Mg₄MnTe₄S (I4̄, #82) was studied in r²SCAN+rVV10, where its shear modulus equals 14 GPa and its Young's modulus equals 38 GPa.

Within DFT-r2SCAN, NbV₅O₁₅ (Cm, #8) is found to have a shear modulus of 33 GPa and a Young's modulus of 82 GPa.

Within DFT-r2SCAN, LiCr₂Te₄ (C2/m, #12) is found to have a shear modulus of 16 GPa and a Young's modulus of 41 GPa.

Within DFT-r2SCAN, LuCuO2 (R-3m) is found to have a shear modulus of 40 GPa and a Young's modulus of 108 GPa.

NiCoO₃ (P1̄, #2) was studied in r²SCAN+U, where its shear modulus equals 109 GPa and its Young's modulus equals 278 GPa.

Ni₂SbAs (P6̄m2, #187) was studied in DFT-r2SCAN, where its shear modulus equals 50 GPa and its Young's modulus equals 134 GPa.

CuTcO₄ (P3₁21, #152) was studied in r²SCAN+U, where its shear modulus equals 5 GPa and its Young's modulus equals 12 GPa.

KNiO₂ (C2/m, #12) was studied in r²SCAN+U, where its shear modulus equals 65 GPa and its Young's modulus equals 161 GPa.

Cs₂PbCl₂F₂ (I4/mmm, #139) was studied in r²SCAN+rVV10, where its shear modulus equals 11 GPa and its Young's modulus equals 30 GPa.

Within r²SCAN+rVV10, PbPtSe₃ (R3̄, #148) is found to have a shear modulus of 18 GPa and a Young's modulus of 48 GPa.

Cu₂Sn₂Si₃P₆ (I4̄2m, #121) was studied in DFT-r2SCAN, where its shear modulus equals 36 GPa and its Young's modulus equals 79 GPa.

PbBi₆S₄ (R3̄m, #166) was studied in DFT-r2SCAN, where its shear modulus equals 16 GPa and its Young's modulus equals 40 GPa.

Within r²SCAN+D4, GaGeTe₃ (R3m, #160) is found to have a shear modulus of 7 GPa and a Young's modulus of 18 GPa.

Y₅SbTe₄ (I4/mmm, #139) was studied in DFT-r2SCAN, where its shear modulus equals 26 GPa and its Young's modulus equals 68 GPa.

Within DFT-r2SCAN, Na3Li8Er3O10 (C2/c) is found to have a shear modulus of 74 GPa and a Young's modulus of 179 GPa.

CdPb₂O (I4/mmm, #139) was studied in r²SCAN+rVV10, where its shear modulus equals 18 GPa and its Young's modulus equals 51 GPa.

Within r²SCAN+U, Sr₃MnV₂O₈ (P2₁, #4) is found to have a shear modulus of 73 GPa and a Young's modulus of 187 GPa.

Within DFT-r2SCAN, Zn3As2Se6 (I-43m) is found to have a shear modulus of 15 GPa and a Young's modulus of 39 GPa.

ZnIn22SnO32 (P-42m) was studied in r²SCAN+rVV10, where its shear modulus equals 36 GPa and its Young's modulus equals 100 GPa.

Within DFT-r2SCAN, IrBe (Pm3̄m, #221) is found to have a shear modulus of 143 GPa and a Young's modulus of 366 GPa.

Within r²SCAN+rVV10, Ag2Ti2VO6(PO4) (Pna21) is found to have a shear modulus of 34 GPa and a Young's modulus of 86 GPa.

Ta₃Re (P4/mmm, #123) was studied in DFT-r2SCAN, where its shear modulus equals 111 GPa and its Young's modulus equals 289 GPa.

Mg₂AgB₃ (P3̄m1, #164) was studied in DFT-r2SCAN, where its shear modulus equals 82 GPa and its Young's modulus equals 200 GPa.

TiNbGe₄ (F222, #22) was studied in DFT-r2SCAN, where its shear modulus equals 96 GPa and its Young's modulus equals 233 GPa.